First-principles data

transition-state theory on rev-vdW-DF2//r2SCAN+rVV10 gives the reaction O-In(acac)2* + H2O → O-In(OH)(acac)* + Hacac (co-reactant's ligand exchange; following O-H* + In(acac)3 → O-In(acac)2* + Hacac; the grafted In is bonded to one O and one OH of the surface) on α-cristobalite SiO2(101) with a single-silanol density of 4.9 nm⁻² (1.63 nm² cell) (remark: r2SCAN+rVV10 missed its lab check on barriers; a higher saddle may lie on the way; a lower path may exist; the products lie above the transition state) a log10 k for the surface reaction of the adsorbed reactant (k in s⁻¹, 300 °C) of 5.5 and a log10 k for the surface reaction of the adsorbed reactant (k in s⁻¹, 400 °C) of 6.6. transition-state theory on HSE06-D3(BJ)//r2SCAN+rVV10 predicts that the etch step (*N)SiF3 + HCl(g) → *NH + SiClF3(g) (HCl breaking the last Si-N back bond; once the site has reacted with 2 HF) on a-Si3N4 with 4.3 NH2/nm² and 4.3 NH/nm² (at the Si that starts bonded to F at 1.58, F at 1.58, F at 1.58 and N at 1.67 Å, whose 1.67 Å bond breaks, 1.16 nm² cell) (remark: r2SCAN+rVV10 missed its lab check on barriers; a higher saddle may lie on the way; a proton is already shared or passed in the adsorbed state; its edge-sharing tetrahedra may be unusually reactive; one patch of a glass that a learned potential made; one site of one small amorphous model; the surface is metastable, as it has a lower form) has a log₁₀ of the surface reaction rate constant k (s⁻¹) from the adsorbed state at 25 °C of -12.2, a log₁₀ of the surface reaction rate constant k (s⁻¹) from the adsorbed state at 250 °C of -1.7 and a log₁₀ of the surface reaction rate constant k (s⁻¹) from the adsorbed state at 600 °C of 4.0.